First-principles data

When the solution-phase reaction CH3C(O)OOH + SiF(OH)2(GeH3) → CH3COOH + SiF(OH)2(OGeH3) (solvent: water) (1 molar in pure water, molecules treated as undissociated, explicit solvent omitted) is calculated with ωB97M-V/C-PCM//B3LYP-D4 (remark: checked against only a few measurements), the Gibbs energy of reaction at 25 °C is -470.9 kJ/mol.
We ran PBE0-D3(BJ)/SMD//B3LYP-D4 on the solution-phase reaction H2O + AlCl2(PH2)(H2O) → PH3 + AlCl2(OH)(H2O) (solvent: water) (1 molar in pure water, molecules treated as undissociated, explicit solvent omitted) (remark: checked against only a few measurements) and found that its Gibbs energy of reaction at 25 °C is -75.7 kJ/mol.
We ran ωB97M-V/SMD//B3LYP-D4 on the aqueous reaction H2O + H16GeSi9 (SMILES [SiH2]1[SiH]2[SiH2][SiH]3[SiH2][SiH]1[SiH2][GeH]([SiH2]2)[SiH2]3) → H18GeOSi9 (SMILES O[SiH2][SiH]1[SiH2][SiH]2[SiH2][GeH2][SiH2][SiH]([SiH2]1)[SiH2]2) (1 molar in pure water, molecules treated as undissociated, explicit solvent omitted) (remark: checked against only a few measurements) and found that its Gibbs energy of reaction at 25 °C is -14.4 kJ/mol and its electronic energy of reaction is -37.8 kJ/mol.
When the reaction in water with HCl and Sn(OH)3(OSnF2(OH)) as reactants and SnF2Cl(OH) and Sn(OH)4 as products (1 molar in pure water, molecules treated as undissociated, explicit solvent omitted) is calculated with ωB97M-V/SMD//B3LYP-D4 (remark: checked against only a few measurements), the Gibbs energy of reaction at 25 °C is -59.6 kJ/mol and the electronic energy of reaction is -42.4 kJ/mol.
When the solution-phase reaction S(O)2(OH)(OOH) + Si2H6 → H2SO4 + SiH2(OH)(SiH3) (solvent: water) (1 molar in pure water, molecules treated as undissociated, explicit solvent omitted) is calculated with DLPNO-CCSD(T)/CBS//B3LYP-D4 plus ωB97M-V/SMD solvation (remark: checked against only a few measurements), the Gibbs energy of reaction at 25 °C is -437.6 kJ/mol.
We ran LC-ωPBE-D3(BJ)/SMD//B3LYP-D4 on the aqueous reaction H2O + C2H8O2Si2 (SMILES O[Si]1(O)C[SiH2]C1) → Si(OH)3(CH2SiH2CH3) (1 molar in pure water, molecules treated as undissociated, explicit solvent omitted) (remark: checked against only a few measurements) and found that its Gibbs energy of reaction at 25 °C is -149.1 kJ/mol.
When the reaction in water with H2O2 and Hf(OH)3(NHHf(OH)3) as reactants and Hf(OH)3(OOH) and Hf(OH)3(NH2) as products (1 molar in pure water, molecules treated as undissociated, explicit solvent omitted) is calculated with ωB97M-V/SMD//B3LYP-D4 (remark: checked against only a few measurements), the Gibbs energy of reaction at 25 °C is -66.5 kJ/mol and the electronic energy of reaction is -53.6 kJ/mol.
When the aqueous reaction HOOCCOOH + Al(OH)2(NHAl(OH)2(H2O))(H2O) → Al(OH)2(OC(O)(C(O)(OH)))(H2O) + Al(OH)2(NH2)(H2O) (1 molar in pure water, molecules treated as undissociated, explicit solvent omitted) is calculated with ωB97M-V/C-PCM//B3LYP-D4 (remark: checked against only a few measurements), the Gibbs energy of reaction at 25 °C is -55.6 kJ/mol.